Simulation summary

## amorphous HfO2 with 6.7 OH per nm², reaction Hf(NEtMe)4 → HfC12H32N4(H)* (in which the surface's O-H bond parts, with what it took from the surface in brackets; Hf(NEtMe)4 = tetrakis(ethylmethylamido)hafnium) at a full inhibitor layer of ethanol (bound by EtOH + OH* → C2H5O* + H2O; 5.9 per nm²), less one molecule per cell,, 1.19 nm² cell, gas at 10 Pa
transition-state theory on rev-vdW-DF2//r2SCAN+rVV10 results
remark: not checked against measurements; a product has no bond to the surface, and might desorb; an unconfirmed saddle; crowded by its periodic images; one patch of a glass that a learned potential made; the product can fall back, so it assumes a further step that takes 1 s; with estimated vibrations
log10 of the net rate per site in s⁻¹ at 150 °C, for this reaction in the absence of competing ones: -16.6
log10 of the net rate per site in s⁻¹ at 250 °C, for this reaction in the absence of competing ones: -17.0
log10 of the net rate per site in s⁻¹ at 350 °C, for this reaction in the absence of competing ones: -17.2